formula  space group  case  theory  remark  result
a-HfO<sub>2</sub>/a-InGaZn<sub>4</sub>O<sub>7</sub> interface with a nearby oxygen vacancy  -  5.5 Å into the amorphous HfO2 from interface 2, total charge +2, reaction: H in the O vacancy + H on a nearby anion → the vacancy + H2  r2SCAN + transition-state theory with a kT/h prefactor  one path at one site in one model; the H2 is bound to the site; more than one step, with one saddle converged; the reactants have a lower arrangement; not checked against measurements  log10(k<sub>f</sub>/s⁻¹) with zero-point energy correction at 125 °C -6.2; log10(k<sub>f</sub>/s⁻¹) with zero-point energy correction at 400 °C 1.8
SiO<sub>2</sub>/4H-SiC (polar faces, model 3)  -  Si atom (bonded to 4 C at 1.78 to 1.93 Å; 1.8 Å from the defect's centre; 1.3 Å into the 4H-SiC from the interface at the C face (000-1) of 4H-SiC) at a C dangling bond (backed by three Si) (charge -1; 0.8 Å into the 4H-SiC from the interface at the C face (000-1) of 4H-SiC) in a stack  r2SCAN ΔSCF on HSE06 geometries  atoms' shifts narrowly missed their lab check; one small model of the interface; the frozen core made Si's shifts 12% too large in test molecules  Si 2p binding energy shift with respect to the average in the interior of defect-free 4H-SiC -1.18 eV
Σ83 (119)[1-10] symmetric tilt grain boundary in rock-salt HfN  -  -  r²SCAN  not checked against measurements  Griffith work of fracture of the perfect crystal on the boundary planes 3.69 J/m2
decomposition of chemisorbed or physisorbed COH to surface-bound CO and H on Al/Rh-terminated RhAl(110)  -  -  harmonic transition-state theory on r2SCAN+rVV10//rev-vdW-DF2  the same calculation in rev-vdW-DF2 missed its lab check on barriers  log10 of the rate constant of the forward reaction in s⁻¹ at 200 °C 5.4; log10 of the rate constant of the forward reaction in s⁻¹ at 300 °C 6.8; log10 of the rate constant of the forward reaction in s⁻¹ at 400 °C 7.8; log10 of the backward rate constant in site⁻¹ s⁻¹ at 300 °C and unit coverages -9.1
HCl adsorbed on β-Si3N4(0001) with 6.0 OH and 6.0 NH per nm²  -  coverage 0.67 per nm², intact  RPA@PBEsol//r2SCAN+rVV10  not checked against measurements; the surface is metastable, as it has a lower form  adsorption energy, negative when adsorption is favourable -0.19 eV
gaseous pentamethylcyclopentadiene (C5Me5H)  -  C atom (bonded to 3 C; C-C 1.35 to 1.49 Å; one of 2 alike), isolated molecule  r2SCAN on r2SCAN+rVV10 geometries  -  net Bader charge of the carbon atom in the ground state -0.08 e; Bader charge of C with the core hole (hole charge included) -1.21 e
RuO(OH)* → RuO* + OH* on Ru(0001)  -  -  r2SCAN+rVV10//rev-vdW-DF2  this method puts whole depositions too far uphill  reaction energy with each species adsorbed separately 0.33 eV
iridium (Ir)  No. 225  under uniaxial tension along [100], all other stress components relaxed  GGA-PBEsol  past the first instability in r2SCAN  true stress at 12.5% elongation 44.9 GPa; true stress at 15% elongation 48.4 GPa; true stress at 17.5% elongation 50.9 GPa; true stress at 20% elongation 52.2 GPa; true stress at 22.5% elongation 52.8 GPa; true stress at 25% elongation 53.0 GPa
a-Al<sub>2</sub>O<sub>3</sub> (7.2 OH/nm²)  -  reaction O-H* + SiH4 → O-SiH3* + H2, A = 1.11 nm² per cell  ωB97M-V//r2SCAN+rVV10  not checked against measurements; one patch of a glass that a learned potential made; other bonds change too; the slab has a lower form  reaction energy with the products still adsorbed, referenced to the separated reactants -0.77 eV; reaction energy to the fully separated products, referenced to the separated reactants -0.62 eV; E<sub>des</sub> of the gaseous product 0.16 eV
hydrogen-terminated silicon (111) surface (one H per topmost atom) after replacing 0.9 hydrogen atoms per square nanometer with fluorine  -  recoil ejection of F from the surface, PKA: outermost F with 1 F–Si bond to the surface, direction: outward normal, cell: 1.15 nm², temperature: 0 K  r2SCAN+rVV10 on r2SCAN geometries  the same calculation in r2SCAN missed its lab check on differences between elements' cohesive energies  energy cost of removing a neutral fluorine atom with all atomic positions fixed 5.86 eV
gaseous Ti(vinyl)4  -  -  PBE0-D3(BJ)  -  shortest centre–ligand Ti–C bond length 2.045 Å; maximum centre–ligand Ti–C bond distance 2.070 Å; central Ti atomic charge from intrinsic atomic orbitals 1.32 e; q<sub>Bader</sub>(Ti), central atom 1.97 e
aqueous complex formation ([Ca(H<sub>2</sub>O)<sub>9</sub>]^2+ + C<sub>2</sub>H<sub>4</sub>NO<sub>2</sub>^- = [Ca(C<sub>2</sub>H<sub>4</sub>NO<sub>2</sub>)(H<sub>2</sub>O)<sub>5</sub>]^+ + 4 H<sub>2</sub>O)  -  ligand, in any protonation state: glycinate  ωB97M-V/C-PCM//B3LYP-D4 with no outer waters  the same calculation in ωB97M-V/SMD missed its lab check  common logarithm of the equilibrium binding constant at 25 °C 10.6
F on O's site in amorphous In-Ga-Zn oxide (In:Ga:Zn = 1:4:1)  -  Fermi level at the conduction band minimum, against ½F2 and ½O2  DD-PBE0  a learned potential made the glass; not checked against measurements  standard deviation of the formation energy over sites, charge state +1 0.44 eV
a-SiO<sub>2</sub> (4.1 OH/nm²)  -  reaction [C2F3O2]* + Hf(NMe2)4 → NMe2* + [C2F3O2]Hf(NMe2)3 (Hf(NMe2)4 = tetrakis(dimethylamido)hafnium) at a full inhibitor layer of CF3COOH (bound by CF3COOH + OH* → C2O2F3* + H2O; 3.4 per nm²), less one molecule per cell,, 10 Pa gas pressure, 1.45 nm² cell  transition-state theory on optB88-vdW//r2SCAN+rVV10  not checked against measurements; a higher saddle may lie on the way; an unconfirmed saddle; one patch of a glass that a learned potential made; the separated products may be too high; the slab has a lower form; with estimated vibrations  log10(net TOF / s⁻¹) at 150 °C, without competing reactions 2.7; log10(net TOF / s⁻¹) at 250 °C, without competing reactions 1.1; log10(net TOF / s⁻¹) at 350 °C, without competing reactions 0.1
a-InGaZnO<sub>4</sub> obtained at a quenching rate of 3 K ps⁻¹  -  O atom (bonded to 2 In, 1 Ga and 1 Zn; to 1 In, 1 Ga and 1 Zn without the defect; 2.89 Å from the defect) at an O vacancy holding two H (charge 0; as two H on metals; the missing O was bonded to 1 In, 1 Ga and 1 Zn; nearest metals Zn at 2.1 Å, In at 2.1 Å, Zn at 2.7 Å, Ga at 3.0 Å and Ga at 3.1 Å)  LAK on r2SCAN geometries  such values missed their lab check; a learned potential made the glass  oxygen-17 quadrupolar coupling C_Q -2.25 MHz
single Mo atom on freestanding pristine monolayer 1H-WSe<sub>2</sub>  -  -  rev-vdW-DF2 on r2SCAN+rVV10 geometries  the same calculation in r2SCAN+rVV10 missed its lab check; a lower state that displaces an atom of the sheet isn't counted  binding energy at the global-minimum site with respect to the free atom, positive if bound 1.58 eV
a free-standing (111) film of 5 cation layers cut from polar orthorhombic (Pca21) ZrO2  -  polar axis c, with 2 H2O taken up on each face per 46 Å² cell  r2SCAN+rVV10  not checked against measurements; it may have no barrier to the lower form; only metastable  mean cation–anion bond length in cation layer 1 (numbered from the positively polarized face) 2.118 Å; mean cation–anion bond length in cation layer 2 (numbered from the positively polarized face) 2.128 Å; mean cation–anion bond length in cation layer 3 (numbered from the positively polarized face) 2.134 Å; mean cation–anion bond length in cation layer 4 (numbered from the positively polarized face) 2.135 Å; mean cation–anion bond length in cation layer 5 (numbered from the positively polarized face) 2.134 Å
rutile TiO<sub>2</sub>/SiO<sub>2</sub> (100) superlattice  -  period: 3 + 3 cation planes, stress: zero, space group: P2/m  r2SCAN+rVV10  not checked against measurements  effective number of nearest neighbors around Si 6; largest Si displacement magnitude u<sub>max</sub> from ideal positions 0.21 Å; largest O displacement magnitude u<sub>max</sub> from ideal positions 0.28 Å
one chlorine atom on defect-free free-standing hexagonal bilayer SiO<sub>2</sub>  -  at the transition state for permeation  r2SCAN+rVV10  -  vertical distance from the central plane of the sheet 2.20 Å; Bader charge on Cl -0.16 e; magnetic moment in the PAW sphere of Cl 0.62 μB; shortest guest–sheet Cl–O distance 2.56 Å; shortest guest–sheet Cl–Si distance 3.09 Å; displacement of the most displaced sheet atom 0.19 Å
Cu_6 adsorbed on the (2×1) O/W(110) surface with 0.50 ML O in triply coordinated sites  -  before reaction with the surface  r2SCAN+rVV10  this method missed its lab check; a larger cell may hold a lower, longer shape; rests on an intact structure that is metastable against reacting with the surface  energy of the heaped or upright form less the flat-lying form 0.01 eV
4H-SiC  P63mc  P on C's site next to P on Si's site, in its lowest form at each charge  r²SCAN  the pair may not be bound; not checked against measurements  trap level E<sub>t</sub> − E<sub>v</sub> (+2/0) 2.03 eV; pressure derivative of the (+2/0) level position above the valence-band maximum 4 meV/GPa; pressure coefficient of E<sub>C</sub> − ε(+2/0) -2 meV/GPa
amorphous oxide with a metal composition of In:Ga:Zn = 5:1:6  -  Zn atom (bonded to 5 O; 3.51 Å from the defect) at interstitial H (charge -1; as H on metal; nearest metals In at 1.9 Å, Zn at 1.9 Å, Zn at 3.0 Å, In at 3.1 Å and In at 3.3 Å)  LAK on r2SCAN geometries  such values missed their lab check; a learned potential made the glass; usually not the lowest form at this charge  ⁶⁷Zn quadrupole coupling C_Q (eQV_zz/h) 23.6 MHz
H2 adsorbed on TiN(111), with a full layer of O in the places of the next N, and H on one O in three  -  coverage 1.08 per nm², intact  vdW-DF2  not checked against measurements; an idealized termination  adsorption energy, negative when adsorption is favourable -0.09 eV
gaseous Se(NH2)  -  name: amidoselenium  ωB97M-V//ωB97X-D3(BJ)  not checked against measurements  vertical first electron affinity 0.84 eV; AEA 1.31 eV; vertical photodetachment energy of the anion 1.61 eV
NO adsorbed on Ni-terminated δ-Ni<sub>2</sub>Si(100) (axes b < a < c)  -  -  r2SCAN+rVV10//rev-vdW-DF2  the same calculation in rev-vdW-DF2 missed its lab check on binding energies  ΔG of adsorption at 200 °C and a pressure of 10 Pa, harmonic adsorbate model -1.03 eV; ΔG of adsorption at 300 °C and a pressure of 10 Pa, harmonic adsorbate model -0.80 eV; ΔG of adsorption at 400 °C and a pressure of 10 Pa, harmonic adsorbate model -0.57 eV
amorphous oxide with a metal composition of In:Ga:Zn = 2:1:1  -  O atom (bonded to 2 In and 1 Zn at 1.94 to 2.18 Å), pristine, quenched model 5  HSE06 on r2SCAN geometries  such values missed their lab check; a learned potential made the glass; the sign means little, as η is near 1  oxygen-17 quadrupolar coupling C_Q 5.41 MHz
Al2Sc  Fd-3m  Sc vacancy  GGA-PBEsol  the same calculation in r2SCAN missed its lab check on diffusion in compounds  E<sub>m</sub> 0.90 eV; diffusion activation energy Q, E<sub>f</sub> + E<sub>m</sub>, stoichiometric composition at 300 °C 3.01 eV
platinum (Pt)  No. 225  free-standing (111) slab, 0.23 nm thick,, 1-atom-thick layer  GGA-PBEsol  -  electronic density of states at the Fermi energy, N(E<sub>F</sub>) 2.03 states/(eV atom)
(-111) facet of monoclinic HfO<sub>2</sub> hydroxylated to 2.3 terminal and 2.3 bridging OH sites per nm²  -  band of the Hf-O stretch of OH bonded to Hf and Zn (mixed with the skeletal bend at Zn bonded to C and two O; one mode per cell) at the reacting site after the step O-H* + ZnEt2 → O-ZnEt* + C2H6, in-plane cell area of 1.3 nm²  rev-vdW-DF2  such values missed their lab check in r2SCAN+rVV10; the product may have lower forms  wave number (harmonic) 460 cm^-1
interstitial hydrogen in amorphous indium zinc oxide (In:Zn = 1:2)  -  156-atom supercell, sample 1  DD-PBE0 + transition-state theory with r2SCAN prefactors  a learned potential made the glass; the activation energy is too high, to judge by measurements  effective activation energy of defect diffusion, charge state +1, 100 to 400 °C 1.11 eV; log10 D<sub>0</sub> (cm²/s), q = +1, 100–400 °C -1.4
the aqueous cleavage of the Si-C bond of Si(OH)3-CH2SiH3 (a cluster model of SiC or SiCO) by HF  -  1 further explicit water, etchant at 1 mol/L, dissociative path  r2SCAN-D4/SMD//B3LYP-D4  this method missed its lab check; the change with temperature is unreliable  log10 of the reaction rate per bond in 1/s from the Eyring equation at 80 °C with 1 M etchant -9.8
Si<sub>3</sub>Ge:Bi (P-4m2, 12.5% of Ge sites, [Bi] = 1.5×10²¹ cm⁻³)  -  ordered alloy supercell, periodic charge-neutral doping, pristine r2SCAN lattice constants, SOC not included  HSE06 on r2SCAN geometries  this method missed its lab check; the sampled k-points may miss some valleys  electron optical mass 0.420 m₀; Drude plasma frequency 2.22 eV